Relaxed structures from a DFT study of a Ge vacancy near the interface of pseudomorphic Si on Si0.75Ge0.25(001)

They can include metastable forms and reference structures, such as a clean host or a free molecule. Learned potentials proposed many of the starting structures, and made any amorphous part.

A periodic cell (Ge29Si210, charge -3, net moment 1 μB), relaxed in r2SCAN:
239
Lattice="12.287 0 0 0 12.287 0 0 0 32.6992" pbc="T T T"
Si 8.036 0.616 0.72
Si 11.736 1.878 0.747
Si 6.777 4.342 0.715
Ge 10.483 5.547 0.737
Si 5.561 8.019 0.739
Ge 9.248 9.235 0.744
Ge 0.69 10.419 0.738
Si 4.353 11.685 0.748
Si 3.11 3.096 0.761
Si 1.898 6.772 0.75
Si 3.735 1.245 2.101
Ge 7.419 2.483 2.099
Si 11.121 3.694 2.123
Si 2.498 4.945 2.119
Si 6.205 6.182 2.076
Si 9.889 7.393 2.143
Si 4.957 9.849 2.124
Si 8.6 11.093 2.119
Ge 0.1 0.032 2.153
Si 1.316 8.582 2.159
Si 8.025 6.791 3.442
Si 1.988 0.6 3.548
Si 5.556 1.83 3.463
Si 9.295 3.08 3.477
Si 0.659 4.343 3.476
Ge 4.357 5.628 3.516
Si 11.744 7.986 3.487
Si 3.145 9.251 3.533
Si 6.787 10.465 3.493
Ge 10.463 11.684 3.517
Si 6.173 0.036 4.843
Ge 8.652 4.94 4.847
Si 7.413 8.595 4.804
Si 11.152 9.81 4.843
Si 9.846 1.275 4.881
Ge 1.26 2.471 4.865
Ge 4.951 3.676 4.869
Si 0.073 6.167 4.872
Si 3.793 7.494 4.968
Si 2.666 11.083 4.958
Si 8.001 0.647 6.184
Si 11.67 1.847 6.246
Si 6.799 4.306 6.244
Si 10.522 5.541 6.235
Si 1.92 6.801 6.235
Ge 9.271 9.201 6.177
Ge 0.711 10.474 6.224
Si 3.086 3.095 6.263
Ge 5.668 8.192 6.419
Si 4.535 11.65 6.409
Si 12.223 0.002 7.608
Si 3.689 1.244 7.574
Si 7.359 2.452 7.571
Si 11.07 3.687 7.598
Si 2.486 4.942 7.594
Si 6.186 6.137 7.577
Si 9.857 7.344 7.585
Si 1.404 8.646 7.61
Ge 8.297 10.979 7.569
Si 5.759 10.19 8.154
Si 1.821 0.615 8.928
Si 5.503 1.877 8.939
Si 9.202 3.044 8.93
Si 0.632 4.312 8.943
Si 4.335 5.529 8.94
Si 8.005 6.723 8.944
Ge 11.746 8.02 8.937
Ge 3.362 9.355 8.927
Si 10.306 11.618 8.894
Ge 6.039 12.097 10.04
Ge 7.17 8.697 10.062
Si 9.761 1.17 10.256
Si 1.241 2.46 10.278
Si 4.901 3.693 10.307
Si 8.562 4.875 10.274
Si 0.021 6.136 10.311
Ge 3.684 7.368 10.338
Si 10.981 9.846 10.309
Si 2.376 11.064 10.302
Si 7.891 0.528 11.551
Ge 11.648 1.786 11.627
Ge 10.4 5.553 11.639
Si 9.069 9.229 11.557
Si 0.556 10.43 11.649
Si 3.053 3.079 11.667
Si 6.738 4.287 11.665
Si 1.817 6.736 11.697
Si 5.566 7.92 11.683
Ge 4.235 11.705 11.653
Si 7.343 2.399 12.947
Si 3.622 1.246 13.047
Si 2.446 4.905 13.045
Si 9.711 7.425 12.97
Si 1.211 8.604 13.006
Ge 4.898 9.789 13.041
Si 8.552 11.045 12.981
Si 12.265 12.235 13.047
Ge 11.029 3.672 13.058
Si 6.132 6.107 13.061
Si 1.815 0.572 14.396
Ge 5.507 1.838 14.403
Si 9.13 3.057 14.374
Si 0.624 4.282 14.399
Si 4.282 5.516 14.415
Si 7.958 6.753 14.405
Ge 11.6 8.019 14.351
Si 3.025 9.188 14.416
Si 6.76 10.441 14.41
Si 10.396 11.646 14.36
Ge 9.78 1.214 15.763
Ge 1.217 2.43 15.792
Si 4.9 3.704 15.797
Si 8.568 4.904 15.753
Ge 12.267 6.129 15.775
Si 3.665 7.36 15.771
Si 7.358 8.597 15.767
Si 11.011 9.857 15.774
Si 2.433 11.035 15.767
Si 6.123 12.252 15.787
Si 6.744 4.308 17.14
Si 10.396 5.497 17.142
Si 5.513 7.987 17.124
Si 9.191 9.209 17.137
Si 0.584 10.447 17.125
Si 4.274 11.655 17.131
Si 7.933 0.592 17.164
Si 11.637 1.833 17.17
Si 3.086 3.07 17.165
Si 1.85 6.759 17.155
Si 3.683 1.216 18.502
Si 7.354 2.458 18.5
Si 11.035 3.679 18.513
Si 2.45 4.912 18.509
Si 6.132 6.151 18.495
Si 9.813 7.362 18.489
Si 1.214 8.606 18.491
Si 4.899 9.822 18.494
Si 8.581 11.045 18.508
Si 12.27 12.277 18.505
Si 11.662 7.979 19.846
Si 1.834 0.611 19.855
Si 5.521 1.84 19.862
Si 9.197 3.065 19.865
Si 0.603 4.298 19.858
Si 4.296 5.532 19.86
Si 7.975 6.761 19.856
Si 3.059 9.216 19.854
Si 6.741 10.436 19.861
Si 10.43 11.663 19.86
Si 6.143 -0.001 21.217
Si 9.825 1.224 21.218
Si 1.226 2.457 21.212
Si 4.913 3.688 21.216
Si 8.594 4.917 21.215
Si 12.284 6.145 21.212
Si 3.682 7.376 21.214
Si 7.367 8.6 21.22
Si 11.054 9.822 21.212
Si 2.456 11.06 21.215
Si 7.987 0.612 22.575
Si 11.672 1.843 22.57
Si 3.071 3.075 22.57
Si 6.758 4.302 22.574
Si 10.443 5.531 22.569
Si 1.843 6.761 22.57
Si 5.527 7.988 22.574
Si 9.215 9.215 22.574
Si 0.613 10.443 22.568
Si 4.301 11.676 22.572
Si 0.007 0.003 23.927
Si 3.694 1.235 23.927
Si 7.382 2.46 23.929
Si 11.066 3.69 23.927
Si 2.464 4.92 23.927
Si 6.15 6.147 23.93
Si 9.838 7.375 23.93
Si 1.236 8.605 23.927
Si 4.923 9.835 23.928
Si 8.611 11.061 23.933
Si 1.853 0.622 25.283
Si 5.541 1.847 25.285
Si 9.227 3.076 25.286
Si 0.625 4.307 25.285
Si 4.311 5.533 25.285
Si 7.998 6.761 25.287
Si 11.683 7.993 25.287
Si 3.082 9.222 25.283
Si 6.769 10.448 25.287
Si 10.456 11.68 25.289
Si 6.162 0.007 26.643
Si 9.851 1.239 26.648
Si 1.248 2.468 26.642
Si 4.935 3.692 26.641
Si 8.619 4.919 26.644
Si 0.017 6.152 26.643
Si 3.704 7.381 26.637
Si 7.394 8.607 26.643
Si 11.08 9.84 26.645
Si 2.477 11.07 26.639
Si 8.008 0.623 28.002
Si 11.698 1.858 28.005
Si 3.096 3.082 27.998
Si 6.779 4.303 28.001
Si 10.464 5.535 28.001
Si 1.865 6.77 27.996
Si 5.551 7.991 27.992
Si 9.239 9.227 28.001
Si 0.64 10.459 27.999
Si 4.321 11.683 27.999
Si 4.948 9.837 29.346
Si 0.039 0.018 29.36
Si 3.717 1.243 29.358
Si 7.4 2.464 29.364
Si 11.089 3.702 29.367
Si 2.489 4.93 29.352
Si 6.165 6.15 29.351
Si 9.856 7.382 29.353
Si 1.263 8.617 29.352
Si 8.635 11.073 29.361
Si 1.883 0.634 30.724
Si 5.558 1.854 30.724
Si 9.248 3.077 30.722
Si 0.656 4.322 30.717
Si 4.328 5.543 30.718
Si 8.008 6.771 30.702
Si 11.708 7.999 30.702
Si 3.114 9.224 30.708
Si 6.787 10.457 30.707
Si 10.488 11.693 30.714
Si 11.104 9.841 32.047
Si 6.186 0.009 32.075
Si 9.888 1.241 32.09
Si 1.277 2.487 32.083
Si 4.938 3.701 32.078
Si 8.611 4.928 32.053
Si 0.067 6.176 32.066
Si 3.726 7.389 32.081
Si 7.382 8.609 32.058
Si 2.539 11.076 32.058

A periodic cell (Ge29Si210, charge -3, net moment 1 μB), relaxed in r2SCAN:
239
Lattice="12.287 0 0 0 12.287 0 0 0 32.6992" pbc="T T T"
Si 7.977 0.639 0.718
Si 11.665 1.928 0.744
Si 6.724 4.375 0.726
Si 1.836 6.788 0.744
Si 5.509 8.037 0.739
Ge 9.199 9.252 0.748
Ge 0.627 10.445 0.727
Si 4.299 11.709 0.748
Si 3.055 3.109 0.754
Ge 10.418 5.57 0.76
Ge 0.006 0.071 2.118
Si 3.683 1.269 2.105
Ge 7.365 2.51 2.097
Si 2.423 4.952 2.107
Si 6.139 6.213 2.097
Si 1.234 8.599 2.14
Si 4.887 9.865 2.118
Si 8.538 11.113 2.11
Si 11.073 3.736 2.162
Si 9.812 7.418 2.172
Si 1.875 0.662 3.491
Si 5.513 1.861 3.474
Si 9.229 3.108 3.489
Si 0.614 4.41 3.528
Ge 4.267 5.622 3.495
Si 7.94 6.836 3.493
Si 11.679 8.005 3.5
Si 3.054 9.27 3.501
Si 6.722 10.484 3.481
Ge 10.39 11.712 3.508
Si 6.132 0.044 4.834
Si 11.062 9.833 4.827
Si 2.481 11.128 4.849
Si 9.794 1.299 4.885
Ge 1.219 2.516 4.88
Ge 4.904 3.709 4.883
Ge 8.595 4.969 4.867
Si 3.625 7.466 4.916
Si 7.291 8.654 4.866
Si 0.042 6.25 4.956
Si 7.951 0.678 6.207
Si 11.624 1.886 6.245
Si 10.475 5.556 6.248
Ge 9.209 9.195 6.191
Ge 0.603 10.489 6.219
Si 4.314 11.761 6.203
Si 3.05 3.157 6.29
Si 6.745 4.354 6.273
Ge 5.433 8.108 6.344
Si 1.857 6.95 6.396
Si 12.28 0.068 7.582
Si 3.668 1.281 7.568
Si 7.351 2.495 7.594
Si 11.057 3.712 7.611
Si 2.456 5.006 7.632
Si 6.085 6.172 7.632
Si 9.798 7.34 7.597
Ge 8.603 11.099 7.589
Si 1.313 8.866 7.846
Ge 4.652 10.012 7.835
Si 1.92 0.398 8.895
Si 5.508 1.891 8.937
Si 9.209 3.06 8.95
Si 7.961 6.734 8.939
Si 6.735 10.478 8.927
Si 0.647 4.243 8.961
Si 4.258 5.628 9.027
Ge 11.666 7.975 8.955
Si 10.486 11.663 8.965
Si 2.564 10.34 9.635
Si 1.317 2.322 10.237
Ge 6.163 0.029 10.324
Si 9.83 1.203 10.293
Si 4.893 3.723 10.309
Si 8.56 4.891 10.291
Si 0.054 6.095 10.327
Ge 3.572 7.642 10.265
Ge 7.335 8.601 10.319
Si 11.041 9.813 10.361
Ge 4.147 11.468 11.436
Si 0.777 10.295 11.465
Ge 11.738 1.751 11.634
Ge 10.433 5.53 11.648
Si 8.033 0.614 11.701
Si 3.081 3.005 11.652
Si 6.749 4.274 11.674
Si 1.884 6.687 11.695
Si 5.493 7.896 11.694
Si 9.199 9.22 11.695
Si 3.645 1.09 12.915
Si 0.107 12.113 12.927
Si 7.399 2.446 13.025
Si 2.474 4.843 13.03
Si 9.79 7.377 13.042
Si 1.254 8.547 12.992
Ge 4.938 9.78 13.047
Ge 11.079 3.639 13.057
Si 6.155 6.097 13.053
Si 8.616 11.047 13.056
Si 1.867 0.507 14.345
Ge 5.505 1.757 14.343
Si 10.521 11.602 14.334
Si 9.197 3.061 14.417
Si 0.666 4.249 14.403
Si 4.306 5.476 14.399
Si 7.984 6.726 14.415
Ge 11.677 7.988 14.387
Si 3.06 9.149 14.406
Si 6.794 10.421 14.43
Ge 9.852 1.173 15.744
Ge 1.256 2.372 15.758
Si 4.917 3.642 15.756
Si 8.608 4.894 15.78
Ge 0.027 6.089 15.793
Si 3.695 7.323 15.764
Si 7.388 8.572 15.774
Si 11.061 9.827 15.789
Si 2.466 10.995 15.757
Si 6.151 12.229 15.789
Si 7.98 0.564 17.142
Si 3.11 3.034 17.144
Si 6.761 4.261 17.118
Si 5.537 7.956 17.121
Si 9.224 9.189 17.138
Si 0.626 10.422 17.135
Si 4.298 11.628 17.128
Si 11.684 1.803 17.165
Si 10.434 5.484 17.16
Si 1.888 6.73 17.164
Si 3.704 1.189 18.495
Si 7.386 2.426 18.485
Si 11.066 3.65 18.509
Si 2.476 4.875 18.503
Si 6.149 6.111 18.48
Si 9.84 7.347 18.497
Si 1.242 8.579 18.497
Si 4.919 9.794 18.49
Si 8.602 11.022 18.504
Si 0.01 12.252 18.51
Si 7.989 6.736 19.846
Si 1.855 0.595 19.857
Si 5.544 1.816 19.851
Si 9.219 3.044 19.857
Si 0.625 4.278 19.857
Si 4.314 5.505 19.855
Si 11.683 7.965 19.852
Si 3.079 9.197 19.857
Si 6.757 10.416 19.855
Si 10.447 11.646 19.859
Si 9.833 1.205 21.215
Si 1.237 2.438 21.214
Si 4.927 3.663 21.21
Si 8.606 4.896 21.207
Si 0.009 6.125 21.211
Si 3.692 7.352 21.21
Si 7.373 8.577 21.211
Si 11.063 9.807 21.214
Si 2.466 11.042 21.216
Si 6.151 12.265 21.213
Si 7.99 0.6 22.572
Si 11.676 1.833 22.569
Si 3.079 3.063 22.568
Si 6.764 4.289 22.569
Si 10.447 5.519 22.565
Si 1.848 6.749 22.569
Si 5.531 7.975 22.57
Si 9.216 9.201 22.569
Si 0.617 10.435 22.569
Si 4.305 11.665 22.572
Si 3.689 1.224 23.928
Si 7.376 2.448 23.927
Si 11.06 3.679 23.925
Si 2.461 4.908 23.925
Si 6.146 6.135 23.927
Si 9.832 7.362 23.926
Si 1.231 8.595 23.926
Si 4.918 9.823 23.926
Si 8.603 11.048 23.929
Si 0.001 12.281 23.928
Si 1.842 0.62 25.284
Si 5.529 1.846 25.284
Si 9.216 3.072 25.284
Si 0.614 4.305 25.283
Si 4.3 5.531 25.283
Si 7.987 6.758 25.285
Si 11.672 7.99 25.284
Si 3.071 9.221 25.283
Si 6.757 10.445 25.286
Si 10.444 11.676 25.286
Si 6.14 0.005 26.642
Si 9.828 1.235 26.645
Si 1.226 2.466 26.642
Si 4.912 3.691 26.64
Si 8.597 4.916 26.642
Si 12.284 6.149 26.641
Si 3.684 7.378 26.636
Si 7.374 8.605 26.642
Si 11.058 9.836 26.642
Si 2.457 11.067 26.64
Si 7.979 0.63 28
Si 11.669 1.863 28.003
Si 3.067 3.09 27.999
Si 6.75 4.312 27.999
Si 10.437 5.54 27.997
Si 1.839 6.776 27.994
Si 5.526 7.998 27.992
Si 9.213 9.235 28.001
Si 0.613 10.462 27.998
Si 4.294 11.691 28.001
Si 4.913 9.843 29.347
Si 0.001 0.022 29.357
Si 3.679 1.252 29.36
Si 7.36 2.473 29.361
Si 11.05 3.706 29.366
Si 2.45 4.938 29.354
Si 6.13 6.158 29.352
Si 9.82 7.387 29.35
Si 1.228 8.622 29.353
Si 8.598 11.082 29.361
Si 1.837 0.647 30.721
Si 5.515 1.874 30.726
Si 9.198 3.097 30.719
Si 0.609 4.336 30.718
Si 4.286 5.559 30.717
Si 7.969 6.786 30.703
Si 11.665 8.009 30.7
Si 3.075 9.238 30.709
Si 6.748 10.471 30.709
Si 10.444 11.713 30.715
Si 11.05 9.855 32.04
Si 6.134 0.025 32.073
Si 9.83 1.268 32.087
Si 1.223 2.498 32.079
Si 4.89 3.723 32.083
Si 8.561 4.945 32.059
Si 0.005 6.187 32.071
Si 3.675 7.402 32.082
Si 7.336 8.621 32.06
Si 2.489 11.092 32.057

A periodic cell (Ge29Si210, charge -3, net moment 1 μB), relaxed in r2SCAN:
239
Lattice="12.287 0 0 0 12.287 0 0 0 32.6992" pbc="T T T"
Si 7.991 0.611 0.716
Si 11.669 1.886 0.718
Si 3.066 3.074 0.733
Si 6.744 4.341 0.711
Ge 10.435 5.542 0.748
Si 1.845 6.759 0.734
Si 5.521 8.011 0.73
Ge 9.207 9.229 0.743
Ge 0.635 10.415 0.716
Si 4.311 11.681 0.739
Ge 0.011 0.04 2.104
Si 3.693 1.24 2.093
Ge 7.377 2.479 2.095
Si 11.074 3.685 2.129
Si 2.432 4.91 2.08
Si 6.162 6.178 2.073
Si 1.245 8.571 2.13
Si 4.902 9.838 2.109
Si 8.554 11.087 2.115
Si 9.832 7.392 2.156
Si 1.882 0.625 3.47
Si 5.521 1.823 3.467
Si 9.246 3.073 3.486
Si 0.613 4.341 3.479
Ge 4.289 5.569 3.451
Si 7.965 6.8 3.467
Si 11.692 7.981 3.496
Si 3.069 9.234 3.486
Si 6.733 10.456 3.48
Ge 10.413 11.676 3.517
Si 6.128 0.011 4.84
Si 7.324 8.611 4.836
Si 2.498 11.102 4.827
Si 9.807 1.264 4.89
Ge 1.226 2.471 4.862
Ge 4.915 3.674 4.87
Ge 8.608 4.94 4.857
Si 0.032 6.167 4.884
Si 3.66 7.404 4.859
Si 11.101 9.807 4.858
Si 7.952 0.649 6.205
Si 11.643 1.847 6.25
Si 10.487 5.534 6.238
Ge 9.22 9.175 6.194
Si 4.314 11.697 6.212
Si 3.059 3.102 6.271
Si 6.758 4.323 6.258
Si 1.864 6.808 6.263
Ge 5.468 8.055 6.287
Ge 0.678 10.431 6.253
Si 12.286 0.022 7.601
Si 3.683 1.243 7.562
Si 7.358 2.472 7.585
Si 11.066 3.692 7.605
Si 2.479 4.95 7.602
Si 6.108 6.141 7.609
Si 9.852 7.337 7.603
Ge 8.553 11.065 7.599
Si 1.471 8.662 7.705
Ge 4.521 9.855 7.781
Si 1.865 0.595 8.937
Si 5.513 1.872 8.934
Si 9.209 3.061 8.944
Si 7.982 6.729 8.921
Ge 11.764 8.008 8.934
Si 6.633 10.415 8.898
Si 0.634 4.311 8.951
Si 4.279 5.575 9.006
Si 10.455 11.665 8.962
Ge 3.539 7.614 10.124
Si 2.477 10.936 10.131
Ge 6.17 0.006 10.294
Si 9.822 1.214 10.294
Si 1.276 2.457 10.277
Si 4.901 3.699 10.3
Si 8.56 4.895 10.286
Si 0.052 6.138 10.333
Ge 7.328 8.589 10.302
Si 11.064 9.835 10.336
Ge 10.424 5.555 11.642
Si 5.442 7.902 11.629
Si 0.683 10.406 11.608
Ge 4.232 11.637 11.622
Si 8.019 0.622 11.695
Ge 11.709 1.796 11.652
Si 3.077 3.07 11.674
Si 6.74 4.294 11.67
Si 1.903 6.722 11.672
Si 9.205 9.233 11.67
Si 3.642 1.214 13.018
Si 7.388 2.467 13.023
Si 2.465 4.902 13.046
Si 6.13 6.135 13.034
Si 9.779 7.4 13.035
Si 1.263 8.572 12.994
Ge 4.926 9.768 13.046
Si 8.61 11.058 13.048
Si 0.041 12.205 13.024
Ge 11.062 3.681 13.072
Si 1.848 0.558 14.395
Ge 5.52 1.824 14.4
Si 9.18 3.09 14.423
Si 0.658 4.281 14.411
Si 4.303 5.513 14.41
Si 7.965 6.753 14.403
Ge 11.669 8.015 14.379
Si 3.05 9.178 14.422
Si 6.783 10.435 14.422
Si 10.468 11.643 14.384
Ge 9.818 1.214 15.776
Ge 1.24 2.419 15.792
Si 4.916 3.698 15.792
Si 8.591 4.926 15.781
Ge 0.017 6.121 15.797
Si 3.69 7.352 15.777
Si 7.38 8.591 15.775
Si 11.05 9.848 15.796
Si 2.458 11.025 15.774
Si 6.143 12.247 15.793
Si 6.759 4.3 17.142
Si 5.533 7.981 17.131
Si 9.214 9.205 17.142
Si 0.615 10.442 17.144
Si 4.293 11.65 17.138
Si 7.958 0.586 17.164
Si 11.666 1.828 17.184
Si 3.104 3.067 17.165
Si 10.424 5.507 17.16
Si 1.879 6.754 17.171
Si 3.697 1.212 18.504
Si 7.37 2.451 18.5
Si 11.053 3.676 18.519
Si 2.467 4.903 18.518
Si 6.145 6.141 18.499
Si 9.831 7.364 18.503
Si 1.235 8.599 18.505
Si 4.914 9.815 18.5
Si 8.595 11.039 18.512
Si 0 12.271 18.518
Si 1.849 0.609 19.861
Si 5.534 1.834 19.863
Si 9.21 3.059 19.866
Si 0.617 4.295 19.865
Si 4.309 5.525 19.866
Si 7.987 6.754 19.859
Si 11.676 7.979 19.857
Si 3.074 9.212 19.863
Si 6.753 10.43 19.864
Si 10.441 11.657 19.866
Si 9.829 1.217 21.22
Si 1.232 2.451 21.218
Si 4.919 3.679 21.219
Si 8.599 4.909 21.216
Si 0.002 6.139 21.218
Si 3.688 7.368 21.219
Si 7.371 8.592 21.221
Si 11.058 9.817 21.22
Si 2.462 11.055 21.219
Si 6.147 12.278 21.218
Si 7.988 0.606 22.576
Si 11.674 1.838 22.571
Si 3.074 3.07 22.573
Si 6.76 4.295 22.575
Si 10.444 5.525 22.57
Si 1.844 6.756 22.573
Si 5.529 7.982 22.576
Si 9.215 9.208 22.576
Si 0.616 10.441 22.572
Si 4.303 11.671 22.575
Si 3.688 1.228 23.929
Si 7.374 2.452 23.929
Si 11.059 3.683 23.927
Si 2.458 4.913 23.928
Si 6.144 6.139 23.93
Si 9.83 7.366 23.929
Si 1.23 8.599 23.929
Si 4.917 9.828 23.929
Si 8.603 11.053 23.932
Si 0.001 12.284 23.928
Si 1.843 0.617 25.284
Si 5.53 1.842 25.284
Si 9.217 3.069 25.284
Si 0.614 4.301 25.283
Si 4.3 5.528 25.284
Si 7.988 6.755 25.285
Si 11.673 7.986 25.284
Si 3.073 9.217 25.283
Si 6.759 10.443 25.286
Si 10.446 11.673 25.286
Si 6.143 0 26.64
Si 9.831 1.23 26.643
Si 1.229 2.461 26.64
Si 4.915 3.686 26.639
Si 8.599 4.911 26.64
Si -0.001 6.144 26.64
Si 3.686 7.374 26.636
Si 7.375 8.6 26.639
Si 11.06 9.831 26.64
Si 2.459 11.062 26.638
Si 7.984 0.618 27.995
Si 11.675 1.85 27.998
Si 3.073 3.077 27.995
Si 6.755 4.301 27.996
Si 10.442 5.528 27.994
Si 1.844 6.764 27.993
Si 5.53 7.987 27.989
Si 9.216 9.221 27.995
Si 0.617 10.449 27.993
Si 4.299 11.678 27.997
Si 0.006 0.006 29.349
Si 2.458 4.923 29.349
Si 6.137 6.145 29.348
Si 9.825 7.373 29.344
Si 1.232 8.608 29.349
Si 4.919 9.83 29.344
Si 3.687 1.237 29.355
Si 7.367 2.459 29.354
Si 11.058 3.691 29.358
Si 8.602 11.066 29.352
Si 1.845 0.622 30.71
Si 5.526 1.851 30.718
Si 9.209 3.076 30.709
Si 0.619 4.313 30.708
Si 4.296 5.539 30.712
Si 7.978 6.767 30.697
Si 11.671 7.989 30.693
Si 3.082 9.218 30.703
Si 6.756 10.452 30.704
Si 10.449 11.687 30.702
Si 8.575 4.923 32.047
Si 11.056 9.833 32.032
Si 6.145 0.004 32.069
Si 9.833 1.238 32.07
Si 1.23 2.469 32.064
Si 4.903 3.698 32.072
Si 0.016 6.163 32.059
Si 3.684 7.38 32.076
Si 7.345 8.602 32.053
Si 2.497 11.069 32.05

A periodic cell (Ge29Si210, charge -2), relaxed in r2SCAN:
239
Lattice="12.287 0 0 0 12.287 0 0 0 32.6992" pbc="T T T"
Si 8.035 0.617 0.72
Si 11.736 1.877 0.749
Si 6.778 4.342 0.716
Ge 10.482 5.547 0.737
Si 5.561 8.019 0.738
Ge 9.249 9.235 0.745
Ge 0.689 10.419 0.738
Si 4.352 11.685 0.747
Si 3.11 3.096 0.761
Si 1.898 6.772 0.75
Si 3.734 1.245 2.1
Ge 7.418 2.483 2.1
Si 11.121 3.694 2.123
Si 2.498 4.946 2.12
Si 6.204 6.182 2.076
Si 9.888 7.393 2.143
Si 4.957 9.85 2.123
Si 8.599 11.094 2.118
Ge 0.1 0.031 2.155
Si 1.315 8.582 2.158
Si 8.024 6.79 3.443
Si 1.988 0.599 3.549
Si 5.554 1.831 3.463
Si 9.295 3.079 3.477
Si 0.658 4.343 3.476
Ge 4.357 5.627 3.516
Si 11.744 7.986 3.487
Si 3.145 9.251 3.532
Si 6.786 10.465 3.493
Ge 10.462 11.683 3.517
Si 6.172 0.035 4.843
Ge 8.651 4.939 4.847
Si 7.412 8.596 4.804
Si 11.15 9.81 4.842
Si 9.845 1.274 4.88
Ge 1.258 2.471 4.865
Ge 4.951 3.677 4.869
Si 0.073 6.167 4.873
Si 3.792 7.495 4.968
Si 2.667 11.081 4.96
Si 7.999 0.648 6.184
Si 11.668 1.845 6.245
Si 6.798 4.306 6.243
Si 10.522 5.54 6.235
Si 1.921 6.8 6.234
Ge 9.271 9.2 6.177
Ge 0.71 10.473 6.223
Si 3.084 3.095 6.263
Ge 5.667 8.192 6.42
Si 4.536 11.648 6.411
Si 12.221 0 7.607
Si 3.687 1.244 7.573
Si 7.357 2.453 7.571
Si 11.069 3.686 7.597
Si 2.486 4.942 7.594
Si 6.186 6.136 7.577
Si 9.858 7.343 7.585
Si 1.405 8.647 7.609
Ge 8.294 10.979 7.567
Si 5.76 10.188 8.156
Si 1.819 0.614 8.928
Si 5.501 1.877 8.939
Si 9.2 3.043 8.93
Si 0.631 4.311 8.943
Si 4.335 5.529 8.94
Si 8.006 6.722 8.944
Ge 11.747 8.02 8.937
Ge 3.364 9.354 8.928
Si 10.303 11.616 8.895
Ge 6.037 12.097 10.039
Ge 7.168 8.695 10.061
Si 9.759 1.169 10.256
Si 1.24 2.46 10.278
Si 4.899 3.693 10.308
Si 8.561 4.874 10.274
Si 0.02 6.136 10.311
Ge 3.684 7.367 10.338
Si 10.98 9.845 10.308
Si 2.377 11.064 10.302
Si 7.889 0.526 11.552
Ge 11.647 1.785 11.626
Ge 10.399 5.552 11.639
Si 9.068 9.229 11.556
Si 0.555 10.429 11.649
Si 3.052 3.078 11.668
Si 6.737 4.285 11.665
Si 1.817 6.735 11.697
Si 5.566 7.919 11.685
Ge 4.234 11.704 11.653
Si 7.342 2.399 12.948
Si 3.622 1.246 13.047
Si 2.446 4.905 13.046
Si 9.711 7.425 12.969
Si 1.211 8.604 13.006
Ge 4.898 9.789 13.041
Si 8.551 11.045 12.982
Si 12.265 12.234 13.046
Ge 11.03 3.671 13.057
Si 6.132 6.106 13.062
Si 1.814 0.572 14.395
Ge 5.506 1.838 14.404
Si 9.131 3.057 14.374
Si 0.624 4.282 14.399
Si 4.282 5.515 14.415
Si 7.958 6.752 14.405
Ge 11.599 8.02 14.351
Si 3.025 9.188 14.416
Si 6.759 10.441 14.411
Si 10.397 11.646 14.36
Ge 9.781 1.214 15.763
Ge 1.218 2.43 15.792
Si 4.901 3.704 15.798
Si 8.569 4.904 15.753
Ge 12.266 6.13 15.774
Si 3.666 7.36 15.771
Si 7.359 8.598 15.768
Si 11.012 9.857 15.774
Si 2.433 11.036 15.767
Si 6.123 12.252 15.787
Si 6.745 4.307 17.14
Si 10.397 5.497 17.142
Si 5.514 7.987 17.124
Si 9.192 9.209 17.137
Si 0.585 10.447 17.126
Si 4.274 11.656 17.132
Si 7.934 0.592 17.164
Si 11.637 1.833 17.169
Si 3.086 3.07 17.165
Si 1.849 6.759 17.154
Si 3.684 1.217 18.502
Si 7.355 2.458 18.5
Si 11.036 3.679 18.513
Si 2.451 4.913 18.509
Si 6.133 6.151 18.495
Si 9.814 7.362 18.489
Si 1.215 8.606 18.491
Si 4.9 9.823 18.494
Si 8.582 11.045 18.509
Si 12.271 12.278 18.505
Si 11.662 7.979 19.846
Si 1.835 0.611 19.855
Si 5.522 1.84 19.863
Si 9.198 3.065 19.865
Si 0.604 4.298 19.858
Si 4.297 5.532 19.86
Si 7.976 6.761 19.856
Si 3.06 9.216 19.854
Si 6.742 10.436 19.861
Si 10.431 11.664 19.86
Si 6.144 -0.001 21.217
Si 9.826 1.224 21.217
Si 1.227 2.457 21.212
Si 4.913 3.689 21.216
Si 8.595 4.917 21.214
Si 12.286 6.145 21.212
Si 3.683 7.376 21.214
Si 7.368 8.6 21.219
Si 11.054 9.822 21.212
Si 2.457 11.06 21.214
Si 7.988 0.612 22.576
Si 11.673 1.844 22.57
Si 3.072 3.075 22.57
Si 6.759 4.302 22.574
Si 10.444 5.531 22.569
Si 1.844 6.761 22.57
Si 5.528 7.988 22.574
Si 9.216 9.215 22.574
Si 0.614 10.444 22.568
Si 4.301 11.676 22.572
Si 0.008 0.004 23.927
Si 3.695 1.235 23.927
Si 7.382 2.461 23.929
Si 11.067 3.691 23.927
Si 2.465 4.92 23.928
Si 6.151 6.148 23.93
Si 9.839 7.375 23.93
Si 1.236 8.606 23.928
Si 4.924 9.836 23.929
Si 8.612 11.061 23.933
Si 1.853 0.622 25.283
Si 5.541 1.847 25.284
Si 9.228 3.076 25.286
Si 0.625 4.308 25.285
Si 4.311 5.533 25.285
Si 7.999 6.761 25.286
Si 11.684 7.993 25.287
Si 3.083 9.223 25.283
Si 6.769 10.448 25.287
Si 10.457 11.68 25.289
Si 6.163 0.008 26.643
Si 9.851 1.239 26.648
Si 1.248 2.469 26.642
Si 4.936 3.692 26.641
Si 8.619 4.92 26.644
Si 0.018 6.152 26.643
Si 3.704 7.381 26.637
Si 7.395 8.608 26.642
Si 11.08 9.841 26.645
Si 2.478 11.07 26.639
Si 8.008 0.623 28.001
Si 11.698 1.858 28.005
Si 3.096 3.082 27.998
Si 6.779 4.304 28.002
Si 10.464 5.536 28.001
Si 1.866 6.77 27.996
Si 5.551 7.992 27.991
Si 9.24 9.228 28.001
Si 0.641 10.459 27.999
Si 4.321 11.683 27.999
Si 4.949 9.837 29.346
Si 0.04 0.018 29.359
Si 3.717 1.244 29.358
Si 7.401 2.464 29.365
Si 11.089 3.702 29.367
Si 2.489 4.931 29.352
Si 6.165 6.152 29.351
Si 9.857 7.383 29.354
Si 1.263 8.618 29.352
Si 8.635 11.074 29.361
Si 1.883 0.635 30.724
Si 5.558 1.855 30.723
Si 9.249 3.077 30.723
Si 0.656 4.322 30.716
Si 4.327 5.544 30.717
Si 8.008 6.772 30.701
Si 11.708 7.999 30.702
Si 3.115 9.225 30.707
Si 6.787 10.457 30.708
Si 10.487 11.693 30.713
Si 11.103 9.842 32.048
Si 6.185 0.01 32.075
Si 9.888 1.241 32.091
Si 1.277 2.487 32.082
Si 4.938 3.702 32.079
Si 8.611 4.929 32.052
Si 0.066 6.177 32.066
Si 3.726 7.389 32.08
Si 7.383 8.609 32.058
Si 2.538 11.077 32.057
